Simulation summary

With LDA, we obtain for cubic perovskite LiBaF3 (uniaxially strained by +1% along [001]) a mean atomic volume of 11.9 Å3/atom.
With PBEsol, we obtain for MgZn2O3 (I4/mmm, #139) (-2.25% strain along the [001] axis, no transverse cell relaxation) (remark: doubtful) a hole effective mass (harmonic mean over directions) of 1.082 m_e and a stress along the uniaxial loading direction (positive for tension) of -7.296 GPa.
With PBEsol, we obtain for Ti2CO (R-3m, #166) a Debye characteristic temperature from elastic data of 817.3 K.
Calculations on rock-salt HfN (Fm-3m, #225) with r²SCAN yield a formation energy per atom of -1.88 eV atom⁻¹. Experimentally, it has a formation enthalpy of -373.6 kJ/mol (cubic, 298 K).